First-principles data

* N1 S3 Sc4 (#65): r2SCAN+rVV10 atomic volume 16.0 A^3/atom